Crystal & Symmetry & Theory & Remark & Energy of mixing from KLiAg2I4 and KNaAg2I4 in the I222 structure [meV/atom] \\
\hline
K2NaLiAg4I8 & P222, No. 16 & DFT (LDA) & doubtful: it includes the strain energy of another functional's geometry & 5.485 \\